Calculated properties

Na2Cr2TiS6 (space group C2/m, No. 12) (at a temperature of 300 K) was studied in r²SCAN, where its median free path ℓ of the phonons that carry heat equals 16 nm, its median phonon group velocity (heat-carrying modes) equals 3.0 km s⁻¹ and its median phonon scattering time for heat-carrying modes equals 5.1 ps.

Within r2SCAN+rVV10, Ag3NbTe4 (space group P-43m, No. 215) (at a temperature of 600 K) is found to have a median free path ℓ of the phonons that carry heat of 44 nm, a median phonon group velocity (heat-carrying modes) of 1.1 km s⁻¹ and a median phonon scattering time for heat-carrying modes of 33 ps.

NiV2O6 (nickel metavanadate) (space group C2/c, No. 15) (at a temperature of 600 K) was studied in r2SCAN+U, where its median free path ℓ of the phonons that carry heat equals 1.9 nm, its median phonon group velocity (heat-carrying modes) equals 2.8 km s⁻¹ and its median phonon scattering time for heat-carrying modes equals 0.79 ps.

Within r2SCAN+rVV10, TeO2 (tellurium dioxide) (space group P-1, No. 2) (at a temperature of 300 K) is found to have a median free path ℓ of the phonons that carry heat of 25 nm, a median phonon group velocity (heat-carrying modes) of 2.1 km s⁻¹ and a median phonon scattering time for heat-carrying modes of 10 ps.

Within r2SCAN+rVV10, KLaS2 (space group R-3m) (at 300 K) is found to have a median free path ℓ of the phonons that carry heat of 22 nm, a median phonon group velocity (heat-carrying modes) of 2.3 km s⁻¹ and a median phonon scattering time for heat-carrying modes of 9.5 ps.

Within r2SCAN+rVV10, Sr2SiTe2Se2 (space group P21/m, No. 11) (at a temperature of 300 K) is found to have a median free path ℓ of the phonons that carry heat of 4.1 nm, a median phonon group velocity (heat-carrying modes) of 1.5 km s⁻¹ and a median phonon scattering time for heat-carrying modes of 2.8 ps.

Within r2SCAN+rVV10, Fr2TcCl6 (space group Fm-3m, No. 225) (at a temperature of 300 K) is found to have a median free path ℓ of the phonons that carry heat of 24 nm, a median phonon group velocity (heat-carrying modes) of 1.3 km s⁻¹ and a median phonon scattering time for heat-carrying modes of 19 ps.

Mn2HfTe4 (space group C2/m, No. 12) (at a temperature of 600 K) was studied in r2SCAN+rVV10, where its median free path ℓ of the phonons that carry heat equals 5.7 nm, its median phonon group velocity (heat-carrying modes) equals 1.7 km s⁻¹ and its median phonon scattering time for heat-carrying modes equals 3.5 ps.

Within r2SCAN+U, V2O3F (space group Cmcm, No. 63) (at a temperature of 300 K) is found to have a median free path ℓ of the phonons that carry heat of 41 nm, a median phonon group velocity (heat-carrying modes) of 3.9 km s⁻¹ and a median phonon scattering time for heat-carrying modes of 9.6 ps.

Mg2SnS4 (space group Pnma, No. 62) (at a temperature of 600 K) was studied in r²SCAN, where its median free path ℓ of the phonons that carry heat equals 15 nm, its median phonon group velocity (heat-carrying modes) equals 2.7 km s⁻¹ and its median phonon scattering time for heat-carrying modes equals 5.4 ps.

Within r²SCAN, ZnCO3 (zinc carbonate) (space group Pnma, No. 62) (at a temperature of 600 K) is found to have a median free path ℓ of the phonons that carry heat of 5.1 nm, a median phonon group velocity (heat-carrying modes) of 3.0 km s⁻¹ and a median phonon scattering time for heat-carrying modes of 1.6 ps.

defect chalcopyrite ZnGa2Se4 (space group I-4) (at 600 K) was studied in r²SCAN, where its median free path ℓ of the phonons that carry heat equals 52 nm, its median phonon group velocity (heat-carrying modes) equals 2.2 km s⁻¹ and its median phonon scattering time for heat-carrying modes equals 22 ps.

1T-platinum disulfide (at a temperature of 600 K) was studied in r2SCAN+rVV10, where its median free path ℓ of the phonons that carry heat equals 84 nm, its median phonon group velocity (heat-carrying modes) equals 3.1 km s⁻¹ and its median phonon scattering time for heat-carrying modes equals 20 ps.

Cu3NbSe3S (space group R3m, No. 160) (at a temperature of 600 K) was studied in r²SCAN, where its median free path ℓ of the phonons that carry heat equals 30 nm, its median phonon group velocity (heat-carrying modes) equals 2.0 km s⁻¹ and its median phonon scattering time for heat-carrying modes equals 13 ps.

Within r2SCAN+U, rhombohedral La2NiMnO6 (space group R-3) (at 300 K) is found to have a median free path ℓ of the phonons that carry heat of 3.9 nm, a median phonon group velocity (heat-carrying modes) of 2.5 km s⁻¹ and a median phonon scattering time for heat-carrying modes of 1.9 ps.

Within r2SCAN+U, SrVMoO6 (space group P1, No. 1) (at a temperature of 600 K) is found to have a median free path ℓ of the phonons that carry heat of 8.8 nm, a median phonon group velocity (heat-carrying modes) of 3.1 km s⁻¹ and a median phonon scattering time for heat-carrying modes of 2.5 ps.